Computed values

formula  symmetry  system  method  highest long-lived on-site d-electron moment in the paramagnetic (PM) phase [μ_B]  largest instantaneous d-shell magnetic moment [μ_B]
FeNiPt2  #119  (100) slab, d_slab = 5.6 Å  PBEsol+DMFT  2.955  3.068
Fe2Ga  #11  -  PBEsol+DMFT  1.888  2.379